Calculated properties

Within rev-vdW-DF2, the reaction Mo(N(CH3)2)4* → Mo(CH3NCH2)(N(CH3)2)3* + H* on Mo(321) precovered with 5.4 Al per nm² (1.67 nm² cell) (remark: this method missed its lab check on clean surfaces' barriers; the clean surface was searched harder than the layer) is found to have a change in apparent activation energy relative to the clean surface, both measured from the gas phase of 1.28 eV.

the dissociation of adsorbed SiH3CH3 into adsorbed SiH2CH3 and H on the Ni-covered, Si-terminated NiSi2(111) surface (15.6 Ni nm⁻²) (slab cell with a surface area of 1.15 nm²) was studied in optB88-vdW//rev-vdW-DF2 (remark: the same calculation in rev-vdW-DF2 missed its lab check on clean surfaces' barriers; it binds differently on the clean surface), where its change in apparent activation energy relative to the clean surface, both measured from the gas phase equals -1.76 eV.

Within r2SCAN+rVV10//rev-vdW-DF2, the dissociation of adsorbed CH3 into adsorbed CH2 and H on the C-covered, Al-terminated Al3Ti(110) surface (12.1 C nm⁻²) (slab cell with a surface area of 1.4 nm²) (remark: the same calculation in rev-vdW-DF2 missed its lab check on clean surfaces' barriers; the layer has a lower arrangement that the search missed; the surface itself rearranges; counts from the reactant's rearranged layer; the search may have missed a lower arrangement of the layer; may include a further rebuilding of the surface) is found to have a change in apparent activation energy relative to the clean surface, both measured from the gas phase of -0.60 eV.

the reaction Ru(acac)2(CO)2* → Ru(CH3C(O)CHC(CH2)O)(acac)(CO)2* + H* on Ru(0001) precovered with 15.7 Zn per nm² (1.59 nm² cell, acac: acetylacetonate) was studied in rev-vdW-DF2 (remark: this method missed its lab check on clean surfaces' barriers; it binds differently on the clean surface), where its change in apparent activation energy relative to the clean surface, both measured from the gas phase equals 3.93 eV.

Within r2SCAN+rVV10//rev-vdW-DF2, the reaction RhCl(CO)2* + H* → Rh(CO)2* + HCl* on Si-terminated MnP-type RhSi(011) (axes b < a < c) precovered with 12.6 H per nm² (1.58 nm² cell) (remark: the same calculation in rev-vdW-DF2 missed its lab check on clean surfaces' barriers) is found to have a change in apparent activation energy relative to the clean surface, both measured from the gas phase of 1.63 eV.

SiH3N(CH3)2* → SiH2N(CH3)2* + H*, Co/Si-terminated CoSi(100), 3.2 Me-amd nm⁻² precoverage (1.56 nm² cell, Me-amd: N,N'-dimethylacetamidinate) was studied in RPBE//rev-vdW-DF2 (remark: the layer has a lower arrangement that the search missed; the clean surface's cell may differ in width), where its change in apparent activation energy relative to the clean surface, both measured from the gas phase equals 2.31 eV.

SiH4* dissociation to SiH3* and H* on the Ni/Si-terminated NiSi(111) surface at a preadsorbed Cl coverage of 6.9 nm⁻² (slab cell with a surface area of 1.16 nm²) was studied in RPBE//rev-vdW-DF2 (remark: it binds differently on the clean surface; the clean surface's value is doubtful), where its change in apparent activation energy relative to the clean surface, both measured from the gas phase equals 0.57 eV.

the reaction Mo(N(CH3)2)4* → Mo(CH3NCH2)(N(CH3)2)3* + H* on Si-terminated tetragonal MoSi2(112) precovered with 6.1 Cl per nm² (slab cell with a surface area of 1.65 nm²) was studied in optB88-vdW//rev-vdW-DF2 (remark: the same calculation in rev-vdW-DF2 missed its lab check on clean surfaces' barriers; the surface itself rearranges; the layer rearranges into a higher form than its reference, and a lower one may exist; the search may have missed a lower arrangement of the layer; may include a further rebuilding of the surface; it binds differently on the clean surface), where its change in apparent activation energy relative to the clean surface, both measured from the gas phase equals 1.23 eV.